β-phase Si3N4(0001) functionalized with 6.0 OH nm⁻² and 6.0 NH nm⁻², recoil ejection of H from the surface, H atom 0.69 Å below the topmost atom, with 1 H-N bond to the surface, 5.403 eV recoil along the outward surface normal, 1.50 nm² cell, 0 K, single trajectory
functional: r2SCAN molecular dynamics
kinetic energy of the hydrogen atom's motion normal to the surface at 1.77 fs into the trajectory: 3.70 eV
kinetic energy of the hydrogen atom's motion normal to the surface at 4.14 fs into the trajectory: 1.41 eV
kinetic energy of the hydrogen atom's motion normal to the surface at 8.88 fs into the trajectory: 0.30 eV
kinetic energy of the hydrogen atom's motion normal to the surface at 15.84 fs into the trajectory: 0.22 eV
kinetic energy of the hydrogen atom's motion normal to the surface at 24.07 fs into the trajectory: 0.25 eV
kinetic energy of the hydrogen atom's motion normal to the surface at 31.26 fs into the trajectory: 0.24 eV

Ru substituting for Co at the Σ5 (310)[001] symmetric tilt grain boundary in fluorite CoSi2, 1.12 solute atoms per nm²
functional: PBEsol + Landauer transport
remark: the same calculation in r2SCAN missed its lab check on pure metals' clean boundaries; a lower structure may exist; may not be converged
added area-specific resistance vs. the undoped boundary: 0.030 fΩ m²
Sharvin-corrected specific resistance: 2.25 fΩ m²
average electron reflection coefficient: 64.6 %
ballistic Landauer conductance per unit area: 0.2866 ×10¹⁵ S/m²

3C-SiC (F-43m), P on Si's site next to a vacancy of C, 3C polytype, charge +2, spin 1/2, about C3v symmetry, nucleus: Si with 4 C at 1.88 to 1.91 Å, 6.27 Å from the atom with the most spin, mean of 3 alike
functional: HSE06
remark: the isotropic part lacks core polarization
²⁹Si principal hyperfine coupling constant (smallest in magnitude): -2.56 MHz
intermediate-magnitude principal value of the ²⁹Si hyperfine tensor: -2.81 MHz
²⁹Si HF tensor principal value Aii (largest in magnitude): -5.03 MHz

nitrogen incorporated in place of oxygen in an amorphous oxide of In, Ga and Zn in the atomic ratio 2:3:1, O site originally coordinated by Ga (1.98 Å) and three In (2.14, 2.20 and 2.28 Å)
functional: r2SCAN
remark: a learned potential made the glass; not checked against measurements, and a related check on crystals missed; one site in one model
(+/-) charge transition level above the VBM: 0.95 eV

TaN (P-62m), one extra Zn atom, in a N site, the original N pushed off it
functional: r2SCAN
Bader charge on Zn: -0.60 e
μ(Zn): 0 Bohr magnetons
trace of the relaxation volume tensor: 17.4 Å³
closest Zn-N contact: 1.96 Å
closest Zn-Ta contact: 2.32 Å

the aqueous cleavage of the Ti-O bond of TiF3-OTi(OH)3 (a cluster model of TiO2) by H3PO4, 3 further explicit waters, etchant at 1 mol/L, a path on which the metal first binds the new group
functional: LC-ωPBE-D3(BJ)/SMD//B3LYP-D4
remark: this method missed its lab check; includes the metal's uptake of water; the metal may hold too few waters; forms with a further bridge, which can be much lower, were left out
complexation free energy at 25 °C (reactant complex minus separated reactants): -34.7 kJ mol⁻¹
ΔG_TS1 relative to the sum of the isolated reactants (Ti–O bond making, T = 25 °C): -10.2 kJ mol⁻¹
G_rel of the 1st intermediate (intact bond, new metal-bound group other than H2O, T = 25 °C, referenced to separated reactants): -52.8 kJ mol⁻¹
G(TS2) − G(separated reactants) for H transfer at 25 °C: -23.3 kJ mol⁻¹
G(INT2) − G(separated reactants) at 25 °C (bond intact, new non-aqua ligand on the metal): -51.5 kJ mol⁻¹
Gibbs energy ΔG of the Ti–O bond-breaking transition state TS3 at 25 °C referenced to infinitely separated reactants: -3.9 kJ mol⁻¹

bare (111)-oriented rhodium surface, ordered monolayer of the phosphonic acid C18H39O3P (R-PO(OH)2 → RPO3* + H2, R = octadecyl), 3.22 × 10¹⁴ molecules/cm², 1 per cell
functional: optB88-vdW on rev-vdW-DF2 geometries
remark: not checked against measurements
SAM formation energy per molecule vs the unfunctionalized surface and gas-phase precursor (negative if exothermic): -2.94 eV

silanol-terminated SiO2 (α-cristobalite, (101) face) with 4.9 single ≡Si–OH sites per nm², O atom (in C5H7CuO2; bonded to C and Cu; one of 2 alike) of the adsorbed product of the step O-H* + Cu(acac)2 → O-Cu(acac)* + Hacac, adsorption density 0.61 nm⁻²
functional: HSE06 ΔSCF on r2SCAN+rVV10 geometries
remark: not checked against measurements; the product may have lower forms
oxygen 1s core-electron binding energy shift (ΔCEBE) from O bonded to 2 H in gaseous H2O: -1.97 eV

amorphous oxide with a metal composition of In:Ga:Zn = 1:4:1, Ga atom (neighbours O at 1.79, 1.81 and 1.86 Å; H at 1.71 Å; nearest metal Zn at 3.05 Å; 1.71 Å from the defect) at an O vacancy holding one H (charge +1; as H on metal; the missing O was bonded to 1 In, 1 Ga and 1 Zn; nearest metals Ga at 1.9 Å, In at 2.1 Å, Zn at 2.2 Å, Ga at 3.5 Å and Zn at 3.6 Å)
functional: HSE06 ΔSCF on r2SCAN geometries
remark: not checked against measurements; a learned potential made the glass; without the cell's charged background, about 0.2 eV higher per unit of positive charge
Ga 2p core-level shift (CLS) from the mean Ga binding energy in the pristine film: 0.10 eV

amorphous oxide with a metal composition of In:Ga:Zn = 2:1:3, O atom (bonded to 2 In and 2 Zn; 3.46 Å from the defect) at an O vacancy holding one H (charge -1; as H on metal; the missing O was bonded to 2 In and 2 Zn; nearest metals Zn at 1.7 Å, In at 1.8 Å, Zn at 2.0 Å, In at 2.4 Å and In at 3.5 Å)
functional: r2SCAN
remark: not checked against measurements; a learned potential made the glass; it may ionize in a larger cell; metals trap two of the electrons, and in HSE06 such forms are almost never as stable as charge +1; without the cell's charged background, about 0.2 eV higher per unit of positive charge; with the core hole its sign may differ
initial-state O 1s core-level shift (CLS) from the mean O binding energy in the defect-free film: -0.62 eV
defect-induced initial-state shift in the O 1s binding energy of the same atom: -0.15 eV

amorphous indium-gallium oxide (1:1 In:Ga), O atom (bonded to 2 In and 2 Ga; 2.99 Å from the defect) at interstitial H (charge +1; as a hydroxyl; nearest metals Ga at 2.5 Å, In at 2.7 Å, In at 2.7 Å, Ga at 2.8 Å and In at 3.1 Å)
functional: HSE06 on r2SCAN geometries
remark: such values missed their lab check; a learned potential made the glass; the sign means little, as η is near 1
¹⁷O NMR quadrupolar coupling parameter C_Q: 2.66 MHz

periclase (MgO), Rh-for-Mg substitution, ground-state structure at each charge state q
functional: DD-r2SCAN
remark: not checked against measurements
diagonal component of the isotropic elastic dipole tensor, P11 = P22 = P33 (charge state +1, EF at VBM, positive for lattice expansion): 0.9 eV

wurtzite GaN (P63mc), Fe on Ga's site next to interstitial N, charge +2, spin 2, about C1 symmetry, nucleus: Fe with 5 N at 1.93 to 2.04 Å, part of the defect and with the most spin
functional: r2SCAN on HSE06 geometries
remark: may be spin-contaminated
Voronoi atomic spin population ρ: 3.542 electrons

interstitial O in a-InGaZnO4 at a reduced density of 5.24 g/cm³, charge -2, as an oxide ion, with O bonded to Ga at 1.90 Å, Zn at 2.16 Å, In at 2.21 Å, In at 2.39 Å
functional: r2SCAN
remark: a learned potential made the glass; a lower form exists
ω_max of the defect (harmonic, host fixed): 516 1/cm
net Bader charge of that oxygen atom: -1.32 e

T-phase (P42/nmc) HfO2 (112) film with 8 layers of metal ions and vacuum on both sides, planes indexed using lattice constants 3.6, 3.6, 5.2 Å, after adsorption of 2 H2O on each face of the 36 Å² cell
functional: r2SCAN on r2SCAN+rVV10 geometries
remark: the same calculation in r2SCAN+rVV10 missed its lab check; it may have no barrier to the lower form; only metastable
E_surf (mean of both faces, relative to the crystal and free H2O at 0 K): 0.06 J/m2

Ti2N (P4_2/mnm), iron impurity atoms dissolved, element-rich limits at μi = μi(pure element) or where a vacancy formation energy reaches zero, other compounds neglected
functional: RPBE on r2SCAN geometries
remark: not checked against measurements
Ti-rich equilibrium activation enthalpy of interstitial diffusion, with its most stable site as the zero of energy: 1.62 eV
N-rich equilibrium activation enthalpy of interstitial diffusion, with its most stable site as the zero of energy: 3.30 eV

amorphous gallium-zinc oxide (2:1 Ga:Zn), Ga atom (with a share of the trapped electrons; neighbours O at 1.85, 1.86 and 1.86 Å; nearest metal Ga at 2.41 Å; 3.45 Å from the defect) at interstitial H (charge -1; as a hydroxyl; nearest metals Ga at 2.3 Å, Zn at 2.5 Å, Ga at 2.7 Å, Zn at 2.8 Å and Ga at 2.9 Å)
functional: r2SCAN
remark: a learned potential made the glass; metals trap two of the electrons
additional s electron count in the atom's sphere compared with its defect-free value: 0.07

gaseous Hf(iPr)(NMe2)3, name: tris(dimethylamido)(isopropyl)hafnium
functional: ωB97X-D3(BJ)
Hirshfeld partial charge on hafnium: 0.68 e
net charge on the isopropyl ligand from Hirshfeld population analysis: -0.23 e
net charge on each dimethylamido ligand from Hirshfeld population analysis: -0.15 e

W (Pm-3n), diffusion of interstitial Zn
functional: RPBE on r2SCAN geometries
remark: not checked against measurements
dissolution energy of Zn at the rate-limiting saddle point (reference: bulk zinc): 6.95 eV

reaction 1/2 [Cu(Me-amd)]2(g) + 1/2 Al(CH3)3(g) → Cu(s) + 1/2 Al(Me-amd)(CH3)2(g) + 1/2 HMe-amd(g) + 1/4 C2H4(g), HMe-amd: N,N'-dimethylacetamidine, Me-amd: N,N'-dimethylacetamidinate
functional: ωB97M-V with measured sublimation enthalpies
remark: this method missed its lab check
ΔHr at 298 K: -1.09 eV

bare Ru(0001), surface Ru atom (bonded to 9 Ru, and to C of the adsorbate; level with the adsorbate-free surface's top heavy atom) beside reacted Ru(EtCp)2 (rearranged), coverage 0.99 per nm²
functional: RPBE ΔSCF on r2SCAN+rVV10 geometries
remark: its lab check passed, but had no case like this; other products may be lower
Ru 3d5/2 binding energy (referenced to the Fermi level, calibrated to one measured line): 279.73 eV
XPS chemical shift of Ru 3d5/2 from the substrate component: -0.26 eV

Si3H8(a) → SiH3SiH2(a) + SiH3(a) on Si-terminated TaSi2(10-12) with 7.9 adsorbed CH3 per nm², supercell area of 1.53 nm²
functional: harmonic transition-state theory on optB88-vdW//rev-vdW-DF2
remark: the same calculation in rev-vdW-DF2 missed its lab check on clean surfaces' barriers; the surface itself rearranges; the layer rearranges into a lower form than its reference; an adsorbed state may be short-lived; it may split as it lands; the layer has a lower arrangement that the search missed; counts from the reactant's rearranged layer; the top may be too high, as its layer is in a higher form than the reactant's; further bonds break past the saddle
log10 of the forward rate constant in s⁻¹ at 200 °C: -3.3
log10 of the forward rate constant in s⁻¹ at 300 °C: -1.0
log10 of the forward rate constant in s⁻¹ at 400 °C: 0.6

AlTiN2 (I4_1/amd), diffusion of interstitial He
functional: r2SCAN+rVV10 on rescaled r2SCAN geometries
remark: not checked against measurements
migration barrier for 3D diffusion without ZPE correction: 0.38 eV
energy barrier to diffusion in 3D with zero-point vibrational energy from r2SCAN: 0.35 eV

splitting of surface-bound CH3CH2I into surface-bound CH3CHI and one H adatom on Mo(110) with C6H5C2H5 preadsorbed at an areal density of 1.7 nm⁻², 1.75 nm² cell, PhEt: ethylbenzene
functional: r2SCAN+rVV10//rev-vdW-DF2
remark: the same calculation in rev-vdW-DF2 missed its lab check on clean surfaces' barriers; an adsorbed state may be short-lived; the barrier may be far too high, as the path may not begin at the reactant's lowest pose; the layer rearranges into a higher form than its reference, and a lower one may exist; the search may have missed a lower arrangement of the layer; the path may rise further; only an estimate, as no saddle converged; further bonds break past the saddle; the top lies below the separated reactants or products
activation energy of the reverse reaction from the separately adsorbed products: -1.27 eV